| crystal | symmetry | case | theory | remark | result |
|---|---|---|---|---|---|
| GaZnCuO₃ | P3m1 | - | rev-vdW-DF2 | - | volume 10.3 Å³/atom |
| Pd₃CoGeSi₃ | Pm | - | r2SCAN+rVV10 | doubtful: it includes the strain energy of another functional's geometry | formation energy -0.46 eV/atom |
| Cu₄Y₃Ge₄ | Immm | - | DFT (PBEsol) | - | calculated band gap 0.00 eV |
| ordered Zr₀.₂₅Ti₀.₇₅Si₀.₇₅Ge₀.₂₅ | Pm | - | DFT (PBEsol) | - | density of states within about 0.2 eV of the Fermi level 0.371 states/eV per atom |
| Zr₂Sn₃SSe₉ | P3m1 | -1.5% uniaxial strain along [11-20] | rev-vdW-DF2 | doubtful: the gap is so narrow that the bands may be crossed or inverted | calculated smallest direct gap 0.596 eV |
| Mo₃WTa | Cm | - | DFT (r2SCAN) | - | volume 16.2 Å³/atom |
| ZrW2C3 | Immm | - | rev-vdW-DF2 | - | density of states within about 0.2 eV of the Fermi level 0.434 states/eV per atom |
| Al₄In₂As₃Sb₃ | P3m1 | - | DFT (r2SCAN) | - | elastic constant C33 117.9 GPa; elastic constant C44 28.42 GPa; Poisson's ratio (Hill average) 0.266; Vickers hardness (empirical estimate) 4.892 GPa; longitudinal speed of sound in a polycrystal 4.704 km/s; transverse speed of sound in a polycrystal 2.656 km/s |
| ilmenite-type SnZnO₃ | R3̄ | - | DFT (PBEsol) | - | hole mass (harmonic mean over directions) 2.536 m_e |
| Tl₃Al₉N₂ | P3̄m1 | - | hybrid DFT (HSE06) | - | calculated band gap 0.00 eV |
| Co₂LaB₂ | I4/mmm | +1.5% uniaxial strain along [001] | PET-MAD-S 1.6 (machine-learned potential) | - | energy relative to the unstrained cell 1.678 meV/atom; uniaxial stress, positive in tension 2.781 GPa |
| ZnPb₃Se₄ | P4̄3m | - | mBJ | - | onset of strong absorption (10 per μm) 2.374 eV; reflectance at 589 nm 26.24 %; refractive index at 589 nm 3.100; extinction coefficient at 589 nm 0.015; refractive index at 193 nm 1.308; extinction coefficient at 193 nm 1.547 |